r2SCAN, Reuss's bound at 300 K run on kesterite-type ZnAg₂GeS₄ finished: bulk modulus in the Reuss approximation at T = 300 K from the r2SCAN meta-GGA = 63.4 GPa
r2SCAN run on Ga₃In₂P₃S₃(010) surface [Pmm2] finished: ionization potential (IP) = 6.08 eV
r2SCAN run on V₃Ta₂Si [P6₃/mmc] finished: magnetic moment = 0.00 Bohr magnetons per atom
DD-r2SCANH with spin-orbit coupling run on BaHf(BO3)2 [R-3c] finished: difference between the lowest direct and fundamental band gaps (E_dir − E_g) in DD-r2SCANH = 0.00 eV